ZnSO4·7H2O (space group P2_12_12_1) by LAK → isotropic shear modulus 11.0 GPa, isotropic modulus of elasticity E 29.2 GPa, ν (polycrystalline) 0.330, elastic stiffness c11 41.5 GPa, elastic stiffness c12 25.0 GPa, elastic stiffness c13 24.3 GPa